DFT results

## orthorhombic YGe2N3 in Cmce, No. 64
DFT-r2SCAN results
total magnetic moment per atom: 0.00 Bohr magnetons per atom

## triclinic MgMo2Se7 in P1, No. 1
r2SCAN+rVV10 results
total magnetic moment per atom: 0.00 Bohr magnetons per atom

## monoclinic TiMo3Sn2 in C2/m, No. 12
DFT-r2SCAN results
total magnetic moment per atom: 0.00 Bohr magnetons per atom

## Au2Si3Bi in P1
DFT-r2SCAN results
total magnetic moment per atom: 0.00 Bohr magnetons per atom

## triclinic Ni4Co3V9C36Cl32 in P1, No. 1
r2SCAN+rVV10 results
remark: the magnetic order is undecided
total magnetic moment per atom: 0.17 Bohr magnetons per atom

## Nb8V3N12 in R-3m
DFT-r2SCAN results
total magnetic moment per atom: 0.13 Bohr magnetons per atom

## rhombohedral Nb4P3N in R3m, No. 160
r2SCAN+rVV10 results
total magnetic moment per atom: 0.00 Bohr magnetons per atom

## Li2VF6 in P42/mnm
r2SCAN+U results
remark: the magnetic order is undecided
total magnetic moment per atom: 0.11 Bohr magnetons per atom

## orthorhombic Li2B3O4N in Cmc21, No. 36
r2SCANh results
total magnetic moment per atom: 0.00 Bohr magnetons per atom

## Ru2Cu4Si in Ama2
DFT-r2SCAN results
total magnetic moment per atom: 0.00 Bohr magnetons per atom

## (H3O)Fe2O(AsF6)4F in Pmc21
r2SCAN+U+rVV10 results
total magnetic moment per atom: 0.00 Bohr magnetons per atom

## cubic Co3Ni20B6 in Fm-3m, No. 225
DFT-r2SCAN results
total magnetic moment per atom: 0.00 Bohr magnetons per atom

## tetragonal La2ZnO2 in I4/mmm, No. 139
DFT-r2SCAN results
total magnetic moment per atom: 0.00 Bohr magnetons per atom

## hexagonal ScVN2 in P63/mmc, No. 194
DFT-r2SCAN results
total magnetic moment per atom: 0.00 Bohr magnetons per atom

## SrPb in Cmcm
DFT-r2SCAN results
total magnetic moment per atom: 0.00 Bohr magnetons per atom

## FeCo2B in Pnma
revTPSS results
total magnetic moment per atom: 1.20 Bohr magnetons per atom

## Li2Fe2Os2O9 in P-3c1
DFT-r2SCAN results
total magnetic moment per atom: 0.80 Bohr magnetons per atom

## rhombohedral Na6Cd2O2(O2)3 in R3m, No. 160
r2SCAN+rVV10 results
total magnetic moment per atom: 0.00 Bohr magnetons per atom

## rhombohedral nickel stannate (NiSnO3) in R-3, No. 148
r2SCANh results
total magnetic moment per atom: 0.00 Bohr magnetons per atom

## monoclinic CuMgGe3N5 in P21/c, No. 14
DFT-r2SCAN results
total magnetic moment per atom: 0.00 Bohr magnetons per atom

## TaN2 in P-6m2
DFT-r2SCAN results
total magnetic moment per atom: 0.00 Bohr magnetons per atom

## Zn2O in P21
DFT-r2SCAN results
total magnetic moment per atom: 0.00 Bohr magnetons per atom

## triclinic In2HfO5 in P1, No. 1
DFT-r2SCAN results
total magnetic moment per atom: 0.00 Bohr magnetons per atom

## MnFe4N5 in I-4
DFT-r2SCAN results
total magnetic moment per atom: 0.00 Bohr magnetons per atom